1. monoclinic HfO₂, complex formed by substitutional Mg on the Hf site and a vacant O site (MgHf–VO), charge 0, on the O site with 3 Hf at 2.04 to 2.14 Å, atom: Hf with 6 O at 2.02 to 2.15 Å, 2.3 Å from the defect: HSE06 ΔSCF on r²SCAN geometries (remark: such values missed their lab check, which had only other elements; the frozen core may make Hf's shifts 10 to 20% too large) ΔEB(Hf 4f) relative to the perfect crystal 0.27 eV